Calculated properties

1. PbBi<sub>2</sub>O<sub>6</sub> (space group P-31m): MACE-MPA-0 (machine-learned potential) lowest optical-branch frequency at the BZ center (negative for an imaginary mode) 56.68 1/cm
2. okayamalite (Ca<sub>2</sub>B<sub>2</sub>SiO<sub>7</sub>), +2% uniaxial deformation along [100]: GLLB-SC conduction-band effective mass 0.56 m₀
3. Nb<sub>2</sub>SbO<sub>7</sub>F (space group Cmmm), under biaxial strain of -3% in the (001) plane: SevenNet-l3i5 (machine-learned potential) elastic strain energy 41.87 meV per atom, mean in-plane stress (negative in compression) -19.60 GPa
4. Al<sub>2</sub>SeSCl<sub>2</sub> (space group Pm), +2.4% uniaxial deformation along [010]: HSE06+D3 a-axis lattice constant 6.388 Å, unit cell dimension b 3.792 Å, cell parameter along the c axis 6.360 Å, volumetric mass density 2.543 g/cm3, average nearest-neighbor distance ⟨d<sub>NN</sub>⟩ 2.172 Å, shortest center-to-vertex distance in the S coordination polyhedron 2.294 Å
5. AuZn<sub>3</sub> (space group Pmm2): AM05 lowest optical-branch frequency at the BZ center (negative for an imaginary mode) 95.64 1/cm
6. chalcopyrite magnesium silicon nitride, (001) plane strained biaxially by +2.4%, remaining dimensions unchanged: DFT-PBEsol elastic strain energy 14.52 meV per atom, mean in-plane stress (negative in compression) 8.867 GPa
7. BaAl2ZrO6 (space group R-3): DFT-PBEsol conduction-band effective mass 0.61 m₀
8. MoPd<sub>2</sub> (space group Cmcm): DFT-HSE06 DOS within ~0.2 eV of E<sub>F</sub> 0.363 states/eV per atom
9. SrCa2Te3 (space group P-3m1): MN15-L hole effective mass (harmonic mean over directions) 0.382 m₀, median of the optical transition energies 5.237 eV
10. V<sub>5</sub>Se<sub>4</sub> (space group I4/m): CHGNet 0.3.0 (machine-learned potential) second-order elastic constant C<sub>44</sub> 33.49 GPa, ν<sub>VRH</sub> 0.357, isotropic aggregate V<sub>P</sub> 3.768 km s⁻¹, aggregate shear-wave velocity V<sub>S</sub> 1.776 km s⁻¹, Θ<sub>D</sub> (elastic) 235.2 K
11. V<sub>4</sub>AlGa (space group Cmmm): PET-OMat-S (machine-learned potential) lowest optical-branch frequency at the BZ center (negative for an imaginary mode) 100.9 1/cm
12. diphosphorus trisulfide (P<sub>2</sub>S<sub>3</sub>) (space group P2<sub>1</sub>/c): DFT (LDA) (remark: doubtful) hole effective mass (harmonic mean over directions) 1.554 m₀
13. Fe<sub>5</sub>Co<sub>3</sub>PtNi (space group P4mm), -0.5% uniaxial deformation along [110]: MACE-MPA-0 (machine-learned potential) (remark: doubtful: it relaxed to a cell whose proportions differ from the given one's by over 8%) elastic strain energy 0.099 meV per atom, uniaxial normal stress (compression negative) -0.505 GPa
14. CrIBr<sub>2</sub> (space group C2), ferromagnetic order: HSE12 computed VBM–CBM gap 2.56 eV
15. Hg4SnTe4Se (space group Cm): DFT-HSE06 volume per atom 35.4 Å³/atom
16. Sr<sub>2</sub>BiTaO<sub>6</sub> (space group Fm-3m): DFT-PBEsol computed direct gap E<sub>g</sub>,dir 2.126 eV
17. Ag<sub>3</sub>In<sub>2</sub> (space group P-3m1): DFT-r2SCAN (remark: without LO-TO splitting) maximum zone-center phonon frequency (no LO-TO splitting) 164 1/cm
18. BaSr2Cd3O6 (space group C2): HLE16 conduction-band effective mass 0.47 m₀
19. dibarium diphosphate (Ba<sub>2</sub>P<sub>2</sub>O<sub>7</sub>) (space group C2/m): DFT-r2SCAN heat of formation -2.97 eV atom⁻¹
20. Ca<sub>2</sub>TeF<sub>2</sub> (space group P-3m1): DFT-r2SCAN conduction-band effective mass 0.55 m₀
21. KAu<sub>2</sub>PSe<sub>4</sub> (space group I222): WC hole effective mass (harmonic mean over directions) 0.546 m₀
22. indium monobismuthide (InBi) (space group P4/nmm), under uniaxial strain of +2% in the [110] direction, other dimensions fixed: DFT-HSE06 (remark: doubtful: the k-mesh, or the interpolation on it, may be too coarse) DOS within ~0.2 eV of E<sub>F</sub> 0.115 states/eV per atom
23. WSTe (space group P2/m), on the lattice of TiSTe: r2SCAN+SOC DOS within ~0.2 eV of E<sub>F</sub> 0.419 states/eV per atom
24. SrCaB<sub>4</sub>C<sub>4</sub> (space group P4/mcc): DFT-r2SCAN hole effective mass (harmonic mean over directions) 0.555 m₀, configurational energy (I422 ordering taken as zero) -1.377 meV per atom
25. U<sub>2</sub>PN<sub>2</sub> (space group I4/mmm): DFT-HSE06 computed VBM–CBM gap 0.00 eV
26. CsHSb<sub>2</sub>MoO<sub>9</sub> (space group P2<sub>1</sub>/c): DFT-HSE06 (remark: doubtful: the cell isn't fully relaxed) volume per atom 16.6 Å³/atom
27. hexagonal β-CuCNS, -2.4% uniaxial deformation along [1-100]: WC (remark: doubtful) uniaxial normal stress (compression negative) -1.067 GPa
28. Cs<sub>2</sub>NaMnH<sub>6</sub> (space group P-3m1), 120° spiral spin structure: DFT-HSE06 max. atomic spin moment m<sub>s</sub> 2.146 μ_B, relative total energy (ferromagnetic start = 0) 0.105 meV per Mn atom
29. TaRu<sub>4</sub>Au (space group F-43m): DFT-HSE06 volume per atom 15.1 Å³/atom
30. Al<sub>2</sub>TeSe (space group P3m1): GW (G0W0@HSE06) computed direct gap E<sub>g</sub>,dir 2.731 eV
31. Pd<sub>3</sub>Ni<sub>2</sub>AgIn<sub>2</sub> (space group R3m): DFT-r2SCAN DOS within ~0.2 eV of E<sub>F</sub> 0.554 states/eV per atom
32. HoCo₃Cu₂ (space group #191): DFT-PBEsol spin polarization near E<sub>F</sub> -72.69 %, max. atomic spin moment m<sub>s</sub> 3.614 μ_B